Task: estimate the PBEsol on HSE06 geometries result for the (Ba<sub>Hf</sub>–C<sub>O</sub>) defect complex in baddeleyite-type hafnium dioxide (q = +1, S = 1/2, 3-fold coordinated O site with a mean Hf–O distance of 2.08 Å, approximate C1 symmetry) (remark: this charge is never the stable one).
Answer: total net spin on barium atoms 0.01 electrons, total net spin on carbon atoms 0.56 electrons, total net spin on hafnium atoms 0.12 electrons and total net spin on oxygen atoms 0.31 electrons